r²SCAN run on low-density a-InGaZnO4 (ρ = 4.75 g/cm³), O atom (bonded to 2 In and 1 Zn; 3.26 Å from the defect) at an O vacancy (charge 0; the missing O was bonded to 3 In; nearest metals In at 1.9 Å, In at 2.1 Å, In at 2.4 Å, Ga at 3.3 Å and Ga at 3.6 Å) (remark: not checked against measurements; a learned potential made the glass; with the core hole its sign may differ) finished: initial-state chemical shift of the O 1s binding energy from its mean in the defect-free film = 0.22 eV, O 1s BE shift (initial state only, same atom, defective minus pristine) = 0.41 eV